tetragonal Y2BiO2 (space group I4/mmm, tetragonal), Cd-on-Y substitution, 10% Cd doping / HSE06 / density of states within about 0.4 eV of the Fermi level: 0.117 states/eV per atom
LaYSbTe (space group R3m), Mn substituting for Sb, 1 in 7 / HSE06 (remark: doubtful: it includes the strain energy of another functional's geometry) / substitution energy: 6.55 eV
hexagonal NbAuAl (space group P-6m2, hexagonal), (11-20) facet, slab thickness = 6.6 Å / r2SCAN / mean distance to the nearest neighbour: 2.645 Å / distance between the film's outermost nuclei: 4.626 Å / shortest distance between two atoms: 2.514 Å
cubic MnRhCoSi (space group F-43m, cubic) / PBEsol+DMFT / largest lasting moment of a d shell in the paramagnet: 3.614 μB / largest instantaneous moment of a d shell: 3.760 μB